DFT results

r2SCAN+rVV10 run on sodalite-type tetracalcium trialuminate, Se dopant on an O site (Se_O) (3-fold site), 1 of 26 replaced finished: calculated widest gap near the Fermi level = 3.738 eV, calculated gap between filled and empty levels = 3.738 eV
evGW0@r2SCAN run on ordered MoS1.25Te0.75 (Pm, no. 6) finished: calculated widest gap near the Fermi level = 1.052 eV, calculated gap between filled and empty levels = 1.052 eV
hybrid DFT (HSE06) run on Au2ScMg (P6_3/mmc, no. 194), neutral Mg monovacancy (V_Mg), 32-atom supercell, referenced to the pure elements (remark: doubtful: it includes the strain energy of another functional's geometry) finished: formation energy = 1.87 eV
DFT (r2SCAN) run on (10-10)-oriented Ag2LaMg surface (P6_3/mmc, no. 194), 4.2-Å-thick slab finished: work function = 3.03 eV
DFT (r2SCAN) run on (100)-oriented AlCu5Co surface (I4mm, no. 107), 6.5-Å-thick slab finished: mean distance to the nearest neighbour = 2.437 Å, distance between the film's outermost nuclei = 6.041 Å, shortest distance between two atoms = 2.241 Å
DFT (LDA) run on AuRbS2 (P4/mbm, no. 127) (remark: doubtful: it includes the strain energy of another functional's geometry) finished: formation energy = -0.67 eV/atom
DFT-PBEsol run on Nb2ScBa3O9 (P-3m1, no. 164), neutral Sc-on-Nb antisite defect (Sc_Nb), periodic cell with 45 atoms (remark: doubtful: the average over energy may be far from the value at the Fermi level itself, and can even change the other way) finished: density of states within about 0.4 eV of the Fermi level = 0.143 states/eV per atom
vdW-DF-cx run on InCu3O2 (Cmce) (remark: doubtful: it includes the strain energy of another functional's geometry) finished: formation energy = -0.42 eV/atom
OFR2 run on MoTa3S6Se2 (Imm2, no. 44), Bi dopant on a Ta site (Bi_Ta) (next to 4 S and 2 Se), 1 of 6 replaced (remark: doubtful: the cells may differ in a second way, such as a distortion that only some of them made, so their differences needn't come from the stated change) finished: density of states within about 0.4 eV of the Fermi level = 0.488 states/eV per atom
DFT (r2SCAN) run on Ti5O (C2/c, no. 15) finished: lattice constant a = 9.904 Å, lattice constant b = 5.099 Å, lattice constant c = 7.580 Å, density = 4.753 g/cm³, mean distance to the nearest neighbour = 2.073 Å, β of the conventional cell = 111.2 °
DFT-PBEsol run on Sn3Ti5 (P6_3/mcm, no. 193), As dopant on a Sn site (As_Sn), 16.7% As-doped finished: density of states within about 0.4 eV of the Fermi level = 0.888 states/eV per atom
MACE-MPA-0 (machine-learned potential) run on Nb2RhCo2 (P4/mbm), Ni substituting for Rh, 1 in 6 finished: substitution energy = 0.74 eV